DFT results

CmO (space group Fm-3m) by WC (remark: not the ground state; doubtful) => DOS within ~0.4 eV of EF 0.547 states/eV per atom, DOS spin polarization near EF -54.01 %
BiSb5Se2Te7 (space group P3m1), As incorporated on the Se sublattice (As(Se)) (3-fold site), 1/6 substitution by rev-vdW-DF2 (remark: doubtful: it includes the strain energy of another functional's geometry) => substitutional energy 0.77 eV
Fe2Ir3Zn (space group P4/mmm) by PBEsol+DMFT => long-time d-shell moment in the paramagnet (maximum over sites) 1.262 μ_B, instantaneous d-shell moment (maximum over sites) 2.147 μ_B, quasi-particle mass in units of the bare band mass 2.181
GaMnPd2 (space group I4/mmm) by PBEsol+DMFT => long-time d-shell moment in the paramagnet (maximum over sites) 3.870 μ_B, instantaneous d-shell moment (maximum over sites) 3.965 μ_B
IO2Ta (space group Cmcm), 2D sheet, 2L by DFT-LDA => electron band mass 0.29 m_0
Hf2S8SnTi (space group P3m1), neutral Ti-on-Hf antisite defect (Ti(Hf)) (site 1 of 2), 36-atom host supercell by r2SCAN+D3(BJ) => average outward displacement of the defect's nearest neighbors -0.078 Å, greatest distance moved by any host atom 0.080 Å
Ge3Te4 (space group R-3m) by LDA (VWN) (remark: doubtful) => DOS within ~0.2 eV of EF 0.546 states/eV per atom
SrWO4 (space group I41/amd) by HSE => a 7.719 Å, c-axis lattice parameter 6.903 Å, volumetric mass density 5.418 g/cm³, avg. NN distance rNN 1.905 Å, mean W–neighbor distance (4 nearest neighbors) 1.779 Å; vs measured: SrWO4 (tetragonal, I41/a): density 6.372 g/cm³ (X-ray)
CoCuO3 (space group R-3), (11-20) surface plane, 7.2 Å thick film by HSE => highest spin moment of any atom 1.258 μ_B
Co4Fe4Ni5 (space group I4/m), neutral Ni-site vacancy (V(Ni)) (next to 4 Fe and 8 Ni), pure-element reservoirs, 26-atom supercell by MACE-MPA-0 (machine-learned potential) => defect formation energy 1.76 eV
HgSe2Sn (space group R3m), 2D sheet, 1-layer by HSE => calculated direct gap Eg,dir 0.885 eV
Mg2SSe4Zn3 (space group Cm), (010) surface plane, 6.0 Å thick film by HSE => CBM depth below vacuum 3.17 eV